Task: estimate the r²SCAN+rVV10 result for tetrakis(dimethylamido)hafnium adsorbed on a full inhibitor layer of diethyl disulfide (bound by Et2S2 → 2 C2H5S*; 2.5 per nm²) on clean Ru(0001) (supercell area of 1.57 nm²).
Answer: smallest separation between an Hf atom of the molecule and an H atom of an inhibitor 3.27 angstrom, height of the precursor Hf atom above the topmost heavy atom of the undisturbed layer 3.7 angstrom and Bader charge of the adsorbate 0.02 e